{"formula": "G-phase V6Ni16Si7", "case": "Ge-for-Si substitution (Ge_Si) (site 2 of 2), 1 in 7", "xc": "MACE-MPA-0 (machine-learned potential)", "substitution energy [eV]": 1.24}
{"formula": "orthorhombic GaN", "sg": "Cmc21, #36", "case": "Al-for-Ga substitution (AlGa), under +1.2% of biaxial strain in the (11-20) plane, 1 in 16", "xc": "PBEsol", "substitution energy [eV]": -1.84}
{"formula": "tetragonal Na3Sn", "sg": "I4/mmm, #139", "case": "Bi-for-Sn substitution (BiSn), 1 in 8", "xc": "PBEsol", "substitution energy [eV]": -0.65}
{"formula": "monoclinic Li5Al4", "sg": "C2/m, #12", "case": "Pb-for-Al substitution (PbAl) (next to 3 Al and 11 Li), 1 in 32", "xc": "r2SCAN+rVV10", "substitution energy [eV]": -0.12}
{"formula": "LiBiF6", "sg": "R-3", "case": "Hf substituting for Bi, 1 in 4", "xc": "PBE", "substitution energy [eV]": -6.88}
{"formula": "pyrite-type PtAs2", "case": "Pd-for-Pt substitution (PdPt), 1 in 8", "xc": "r2SCAN", "substitution energy [eV]": 0.75}
{"formula": "MgZn7O8", "sg": "P3m1", "case": "F substituting for O (site 7 of 8), 1 in 24", "xc": "r2SCAN", "substitution energy [eV]": 0.40}
{"formula": "rhombohedral NaLuS2", "sg": "R-3m, #166", "case": "Cd-for-Na substitution (CdNa), 1 in 7", "xc": "r2SCAN+SOC", "substitution energy [eV]": 3.03}
{"formula": "monoclinic Mg2BeCd2Te5", "sg": "Cm, #8", "case": "Sb-for-Te substitution (SbTe) (site 3 of 5), 1 in 15", "xc": "PBE", "substitution energy [eV]": 2.05}
{"formula": "trigonal ordered In0.25Ga0.75Se", "sg": "P3m1, #156", "case": "Sn-for-In substitution (SnIn) (site 2 of 2), 1 in 6", "xc": "LDA", "remark": "doubtful: it includes the strain energy of another functional's geometry", "substitution energy [eV]": 1.26}
{"formula": "InAlPAs", "sg": "Pmm2", "case": "Si substituting for P, 1 in 8", "xc": "r2SCAN", "remark": "doubtful", "substitution energy [eV]": 2.24}
{"formula": "orthorhombic LaYAl2O6", "sg": "Imm2, #44", "case": "Sr-for-La substitution (SrLa), 1 in 4", "xc": "PET-OMAD-S (machine-learned potential)", "substitution energy [eV]": -0.30}
{"formula": "In3GaAs3Bi", "sg": "Amm2", "case": "S substituting for As (next to 2 Ga and 2 In), 1 in 12", "xc": "PBEsol", "substitution energy [eV]": -0.10}
{"formula": "trigonal LiMg2", "sg": "P-3m1, #164", "case": "Ag-for-Mg substitution (AgMg) (next to 12 Mg), 1 in 16", "xc": "MACE-MPA-0 (machine-learned potential)", "substitution energy [eV]": -0.39}
{"formula": "rhombohedral ScInO3", "sg": "R3c, #161", "case": "Ti-for-In substitution (TiIn), 1 in 8", "xc": "PBE", "remark": "doubtful: it includes the strain energy of another functional's geometry", "substitution energy [eV]": -3.27}
{"formula": "trigonal ordered W0.5Mo0.5SSe", "sg": "P3m1, #156", "case": "Te-for-S substitution (TeS) (next to 3 Mo), 1 in 8", "xc": "PBEsol", "remark": "doubtful: it includes the strain energy of another functional's geometry", "substitution energy [eV]": 1.32}
{"formula": "rhombohedral HfTa4C5", "sg": "R-3m, #166", "case": "Nb-for-Hf substitution (NbHf), 1 in 4", "xc": "PET-OMAD-S (machine-learned potential)", "substitution energy [eV]": 1.00}
{"formula": "trigonal ordered MoSe0.5Te1.5", "sg": "P3m1, #156", "case": "Bi-for-Te substitution (BiTe) (site 1 of 3), 1 in 12", "xc": "PBEsol", "remark": "doubtful: it includes the strain energy of another functional's geometry", "substitution energy [eV]": 1.35}
{"formula": "CsRb3", "sg": "Fm-3m", "case": "Ba substituting for Cs, 1 in 8", "xc": "PET-OMAD-S (machine-learned potential)", "substitution energy [eV]": 0.42}
{"formula": "orthorhombic SiC", "sg": "Cmc21, #36", "case": "N-for-C substitution (NC) (site 1 of 2), under +2% of biaxial strain in the (11-20) plane, 1 in 16", "xc": "TPSS", "remark": "doubtful: it includes the strain energy of another functional's geometry", "substitution energy [eV]": 0.28}
{"formula": "GaBNSb", "sg": "R3m", "case": "Zn substituting for B, 1 in 7", "xc": "PET-OMat-S (machine-learned potential)", "remark": "doubtful: it includes the strain energy of another functional's geometry", "substitution energy [eV]": 0.91}
{"formula": "HgBa2CuO4", "sg": "P4/mmm", "case": "Ag substituting for Hg, 1 in 4", "xc": "LDA", "substitution energy [eV]": 0.55}
{"formula": "orthorhombic RbBr", "sg": "Immm, #71", "case": "Ca-for-Rb substitution (CaRb), under +3% of biaxial strain in the (110) plane, 1 in 16", "xc": "PBE", "substitution energy [eV]": 1.26}
{"formula": "WSSe", "case": "Br-for-S substitution (BrS) in a sheet, 1 in 12", "xc": "PBEsol", "remark": "doubtful", "substitution energy [eV]": 1.85}